crystal	space group	case	method	remark	result
the aqueous cleavage of the Si-O bond of Si(CH3)(OH)2-OSiH3 (a cluster model of a low-k organosilicate) by water (helped by F⁻)	-	3 further explicit waters, etchant at 1 mol/L, associative path	ωB97M-V/SMD//B3LYP-D4	this method missed its lab check	E_el(adduct intermediate) − E_el(separated reactants) 9.8 kJ mol⁻¹; electronic energy of TS2 (Si-O bond cleavage and H transfer) relative to the separated reactants 14.9 kJ mol⁻¹
gas-phase dissociative ionization e⁻ + W(CO)5(PMe3) → W(CO)4(PMe3)⁺ + CO + 2 e⁻	-	-	PBE0-D3(BJ)//ωB97X-D3(BJ)	not checked against measurements	minimum energy thermochemically required for the reaction at 0 K 9.40 eV
amorphous In-Ga-Zn oxide (In:Ga:Zn = 2:3:1)	-	In atom (bonded to 6 O; 3.97 Å from the defect) at an O vacancy with one H 3.4 Å away (charge -1; as H on metal; the missing O was bonded to 2 In, 1 Ga and 1 Zn; the metals nearest to the vacant site are In at 1.5 Å, In at 1.8 Å, In at 2.6 Å, In at 2.8 Å and Ga at 3.4 Å)	r2SCAN meta-GGA	not checked against measurements; a learned potential made the glass; metals trap two of the electrons, and in HSE06 such forms are almost never as stable as charge +1; without the cell's charged background, about 0.2 eV higher per unit of positive charge; with the core hole its sign may differ	initial-state chemical shift of the In 1s binding energy from its mean in the defect-free film -0.15 eV; initial-state chemical shift of the In 1s XPS binding energy from the same atom's defect-free value 0.02 eV
bixbyite In2O3	-	Ge–Zn complex (GeIn–ZnIn), charge +1, spin 1/2, on the In site with 6 O at a mean 2.18 Å and the In site with 6 O at a mean 2.19 Å, about C1 symmetry, nucleus: In with 6 O at 2.11 to 2.27 Å, 2.27 Å from the atom with the most spin	DD-PBE0 on HSE06 geometries	a lower, rearranged state exists	quadrupolar coupling constant C_Q of ¹¹⁵In 168 MHz; N↑ − N↓ in the atom's Voronoi cell -0.005 electrons
gas-phase ligand-exchange reaction SiH(CH3)3 + GeH4 → SiH2(CH3)2 + GeH3CH3	-	-	PBE0-D3(BJ)//ωB97X-D3(BJ)	not checked against measurements	heat of reaction ΔH at 298 K 17.7 kJ mol⁻¹
reduced-density amorphous InGaZnO4 (ρ = 5.53 g cm⁻³)	-	Ga atom (bonded to 4 O; 3.24 Å from the defect) at interstitial H (charge -1; as H on metal; nearest metals Ga at 1.5 Å, Ga at 2.7 Å, Ga at 2.8 Å, Ga at 3.2 Å and Zn at 3.3 Å)	HSE06 on r2SCAN geometries	such values missed their lab check; a learned potential made the glass; usually not the lowest form at this charge; includes a lasting rearrangement of the glass	⁷¹Ga quadrupole coupling C_Q (eQV_zz/h) 17.2 MHz
H diffusion along the Σ11 [1-10] symmetric tilt boundary with a (113) boundary plane in fcc Cu	-	-	RPBE	the same calculation in r2SCAN missed its lab check	H_i migration barrier, [1-10] direction 0.25 eV; H_i migration barrier, [33-2] direction 0.29 eV
SiC	P63mc, No. 186	Si_i at the Si-terminated core of the 90° Shockley partial of a basal-plane dislocation, 4H polytype, Burgers vector 1/3⟨1-100⟩, line along ⟨11-20⟩, glide plane (0001), core structure: glide set, with the single-period reconstruction, one defect per 12.3 Å of line	HSE06 on r2SCAN geometries	the same calculation in r2SCAN missed its lab check in Si; may include the metastable core's own relaxation	dislocation binding energy with the Fermi level at the middle of the band gap, positive if attractive, defect charge +2 in the bulk and 0 at the dislocation core 3.85 eV; binding energy to the dislocation in charge state +2 (positive = attractive) 3.60 eV; binding energy to the dislocation in charge state 0 (positive = attractive) 5.05 eV
otherwise H-covered Si(001)-2×1, with its top layer of Ge	-	reaction Ga(C2H5)2* → GaH(C2H5)* + C2H4(g) (β-hydride elimination; the group's β H atom goes to the Ga atom that bore the alkyl) at the two atoms of one dimer (Ge-Ga(C2H5)2 and Ge-H), 2.36 nm² supercell	rev-vdW-DF2//r2SCAN+rVV10	not checked against measurements	reaction energy to the separated products 1.35 eV; E_adsorbed products − E_reactants, before desorption 0.83 eV; desorption energy E_des of the gaseous product 0.52 eV
zinc-blende GaAs	-	Fe interstitial (Fe_{i}), charge +2, spin 2, about C3v symmetry, nucleus: Fe with 4 As at 2.48 to 2.61 Å and 6 Ga at 2.86 to 3.00 Å, part of the defect and with the most spin	DD-PBE0 on HSE06 geometries	transition-metal guests' couplings missed their lab check; the orbital term is left out, and may be large	isotropic ⁵⁷Fe hyperfine coupling constant A_iso -10.3 MHz; iron-57 axial hyperfine constant (A∥ − A_iso)/2 -3.29 MHz
amorphous HfO2 between Ti3AlC(001) electrodes	-	Ti atom (bonded to 1 C at 2.12 Å, 4 Al at 2.80 to 3.05 Å and 4 Ti at 2.90 to 2.93 Å; 2.1 Å from the defect's centre; 4.1 Å into the electrode from the electrode's outer plane) at a C vacancy (2.0 Å into the electrode from the electrode's outer plane) in a stack	LAK ΔSCF on r2SCAN geometries	atoms' shifts narrowly missed their lab check; one small model of the interface; the stack's own moments are left out	Ti 2p3/2 CEBE (zero at E_F, scale calibrated to one measured line) 453.98 eV; Ti 2p core-level shift relative to the mean binding energy inside the defect-free electrode -0.19 eV
SiO2 on Si(110)	-	Si atom (bonded to 2 O at 1.62 Å and 2 Si at 2.32 to 2.35 Å; bonded to the added O; 1.0 Å into the Si from the interface) at interstitial O (charge 0; 0.3 Å into the Si from the interface) in a stack	PBEsol ΔSCF on HSE06 geometries	atoms' shifts narrowly missed their lab check; one small model of the interface; the frozen core made Si's shifts 12% too large in test molecules	Si 2p binding energy shift with respect to the average in the interior of defect-free silicon 1.23 eV; initial-state contribution to the Si 2p core-level shift relative to the mean line position inside the defect-free Si 0.48 eV; screening contribution to the Si 2p binding-energy shift with respect to the average inside the silicon without the defect 0.75 eV
loss of one H atom from adsorbed CH3CH2OH to the Ru(0001) surface, leaving CH3CHOH* and H*, at a fluorine precoverage of 11.8 atoms per nm²	-	surface cell area 1.02 nm²	r2SCAN+rVV10//rev-vdW-DF2	the same calculation in rev-vdW-DF2 missed its lab check on clean surfaces' barriers	forward activation barrier from the adsorbed reactant 1.61 eV
cubic diamond (C)	-	substitutional Re (ReC), 1 × 10^20 defects per cm^3, each with charge +1 and 2 unpaired electrons, no phonon scattering by free carriers	r2SCAN + T-matrix and Boltzmann transport	this method missed its lab check on dopants that give free carriers; leaves out scattering by the defect's spin or reorientation	κ_L reduction at 300 K 83 %; excess thermal resistivity at 300 K 2.1 m K/kW
aqueous oxidation of the Ge-Ge bond of Ge(OH)2-Ge on an edge of a ten-atom cage cut from germanium and capped with H, as on a (100) face (a cluster model of germanium) by H2O2	-	one-step oxidation, [etchant] = 1 M, 3 extra explicit H2O	ωB97M-V/SMD//B3LYP-D4	this method missed its lab check	electronic energy of the pre-reaction complex with respect to the separated reactants -55.0 kJ mol⁻¹; electronic energy of the transition state relative to the separated reactants (2 Ge-O bonds form, Ge-Ge breaks and O-O breaks) 72.8 kJ/mol; electronic energy of the product complex relative to the isolated reactants -421.6 kJ mol⁻¹
Pd2Si	P-62m, No. 189	V_Pd–C complex, minimum-energy Pd position, C coordination: 2 Si + 2 Pd	r2SCAN meta-GGA	rough, from a coarse k-mesh	relaxation volume 3.7 Å³
Si(001)-(2×1), bare except at the reaction site	-	reaction AsH* → As* + H* (decomposition of an adsorbed fragment; the group's H moves to a surface Si atom that is two bonds from its site) bridging the two atoms of one dimer (Si and Si), 2.36 nm² surface cell	rev-vdW-DF2//r2SCAN+rVV10	r2SCAN+rVV10 missed its lab check on barriers; a spin crossing wasn't calculated; the path was followed in a higher electronic state	reaction barrier 0.59 eV
am-HfO2 with a surface OH concentration of 6.7 per nm²	-	Si atom (bonded to 4 I, and to 2 O of the surface) of intact adsorbed SiI4, surface coverage 0.84 nm⁻²	HSE06 ΔSCF on r2SCAN+rVV10 geometries	its lab check passed, but had no case like this; one small patch, and a learned potential made the glass; at best metastable, as a reacted form is lower	Si 2p3/2 binding energy (referenced to the vacuum level of the adsorbate-free surface, calibrated to one measured line) 107.20 eV
Mo	Im-3m, No. 229	Al-Ti complex formed by replacing two Mo atoms with one Al and one Ti, 108-site supercell, pair separation 4.47 Å, lattice-site separation 4.46 Å, 2 common host neighbors	RPBE on rescaled r2SCAN geometries	the same calculation in r2SCAN missed its lab check on indium's pairs in Cu and Ag	E_b (positive if bound) -0.050 eV
α-cristobalite SiO2(101) with 4.9 single silanols per nm²	-	band of the Hf-Cl stretch of Cl bonded to Hf (mixed with the skeletal bend at Ge bonded to four O; the lower in wavenumber of 2 such; one mode per cell) at the reacting site after the step Ge-O-H* + HfCl4 → Ge-O-HfCl3* + HCl (earlier: GeCl4 binds at O-H and loses Cl as HCl, then H2O replaces the grafted group's Cl with OH, releasing HCl (three times)), 1.6 nm² cell	DFT (PBEsol)	the product may have lower forms	mean bond length ⟨r⟩ of the stretching bonds 2.417 Å
(Sr, Zr) co-doped layered hexagonal AlN with 12.5% Sr and 12.5% Zr on the cation sites, layers held flat	-	zero pressure, one Al36Sr6Zr6N48 SQS	r2SCAN+rVV10	not checked against measurements	energy relative to the wurtzite-type (B4) structure 208.1 meV per formula unit
a-InZnO (In:Zn = 1:2)	-	O atom (bonded to 1 In and 3 Zn; 3.36 Å from the defect) at an O vacancy with one H 2.9 Å away (charge -1; as H on metal; the missing O was bonded to 4 Zn; the metals nearest to the vacant site are Zn at 1.5 Å, Zn at 1.6 Å, Zn at 1.8 Å, Zn at 2.3 Å and Zn at 3.2 Å)	r2SCAN meta-GGA	not checked against measurements; a learned potential made the glass; it may ionize in a larger cell; metals trap two of the electrons, and in HSE06 such forms are almost never as stable as charge +1; without the cell's charged background, about 0.2 eV higher per unit of positive charge; with the core hole its sign may differ	initial-state chemical shift of the O 1s binding energy from its mean in the defect-free film -0.31 eV; initial-state chemical shift of the O 1s XPS binding energy from the same atom's defect-free value 0.07 eV
alpha-GaN	-	Cd–vacancy complex (CdGa–VGa), μ_tot(q = 0) = 2 μB, μ_tot(q = -1) = 3 μB, q = 0 in a metastable atomic configuration	HISS	the same atoms are lower as another defect; may be a broken-symmetry spin state; the spin is unsure; such values missed their lab check	reorganisation energy λ for q = 0, starting at the q = -1 equilibrium geometry 0.70 eV; Huang-Rhys parameter for charge state 0, from the relaxed geometry of charge state -1 17; effective vibrational energy ħΩ of the charge 0 state along the 0/-1 configuration coordinate 36 meV; reorganisation energy λ for q = -1, starting at the q = 0 equilibrium geometry 0.65 eV; Huang-Rhys parameter for charge state -1, from the relaxed geometry of charge state 0 15; effective vibrational energy ħΩ of the charge -1 state along the 0/-1 configuration coordinate 37 meV
a Si dangling bond (backed by three Si) near the interface of HfSiO4 on Si(001)	-	0.5 Å into the Si from interface 2, the lower (001) face of Si against HfSiO4, total charge 0, reaction: Si-Cl + H2O → Si-OH + HCl	r2SCAN+rVV10	one path at one site in one model; not checked against measurements	ΔE_rxn 1.40 eV
gaseous LaCp2Br⁺	-	doublet, cation of: bromobis(cyclopentadienyl)lanthanum	ωB97X-D3(BJ)	-	highest Hirshfeld spin population on one cyclopentadienyl ligand 0.83; Hirshfeld spin density on Br 0.12
Cl diffusion along the coincidence interface of Cu(111) with two sheets of graphene	-	graphene strained by -1.5% and -1.5% to fit a 12:13 surface-cell match at 16.1° rotation	rev-vdW-DF2	the same calculation in r2SCAN missed its lab check; an idealized interface	segregation energy from the Cu lattice interior, most stable bulk site as reference (negative = stable segregation) -2.07 eV
clean Ta(110)	-	ordered monolayer of the thiol C6H5F9S (R-SH → RS* + ½ H2, R = 1H,1H,2H,2H-perfluorohexyl), coverage 2.61 molecules nm⁻², 1 per surface cell	optB88-vdW on rev-vdW-DF2 geometries	this kind of calculation missed its lab check; such changes were mostly too negative; noisy by about 0.05 eV	Φ_coated − Φ_uncoated -0.93 eV
monoclinic ZrO2	-	substitutional Ga on the Zr site (GaZr), total magnetization (μB): 1 for q = 0, 0 for q = -1	r2SCAN meta-GGA	the same atoms are lower as another defect; such energies were too low in their lab check	E_em for electron capture at q = 0 (vertical, if radiative) 2.98 eV
fluorinated rutile SnO2(110), with 9.3 F per nm²	-	reaction Sn* + 4 F* + 4 Ga(NMe2)3(g) → Sn vacancy + Sn(NMe2)4(g) + 4 GaF(NMe2)2(g) at a top Sn atom (originally bonded to 5 O and 1 F), 1.29 nm² cell	ωB97M-V//r2SCAN+rVV10	r2SCAN+rVV10 missed its lab check on which materials etch; sensitive to the slab's thickness	overall reaction energy per removed atom 5.32 eV
rutile TiO2 with 1 Zn for Ti and 2 Sb for Ti in 16 formula units	-	lowest arrangement found, stress-free, space group P1	DD-PBE0 on r2SCAN+rVV10 geometries	not checked against measurements; the rutile cell can't hold a distortion that may lower it; its symmetry isn't settled	theoretical bandgap 3.2 eV
α-Al2O3	R-3c	Si on Al's site next to interstitial H, net spin 1 μB at charge -1 and 0 μB at charge -2, in a metastable form at charge -2	DD-r2SCAN	such values missed their lab check	reorganisation energy λ for q = -1, starting at the q = -2 equilibrium geometry 1.88 eV; Huang-Rhys parameter for charge state -1, from the relaxed geometry of charge state -2 25; effective vibrational energy ħΩ of the charge -1 state along the -1/-2 configuration coordinate 69 meV; reorganisation energy λ for q = -2, starting at the q = -1 equilibrium geometry 1.91 eV; Huang-Rhys parameter for charge state -2, from the relaxed geometry of charge state -1 26; effective vibrational energy ħΩ of the charge -2 state along the -1/-2 configuration coordinate 67 meV
beta-Ga2O3	C2/m	N on O's site next to interstitial H, on the O site with 3 Ga neighbours at a mean 1.91 Å, net spin 1 μB at charge +3 and 0 μB at charge +2, in a metastable form at charge +2	r2SCAN meta-GGA	the pair isn't bound at some charges; the host also self-traps holes; from an extrapolated curve; such barriers missed their lab check, and real ones can be far lower	hole capture barrier E_b (classical, CCD, initial charge state q = +2) 0.08 eV; nonradiative hole capture barrier in the Marcus approximation, charge state +2 before capture 0.06 eV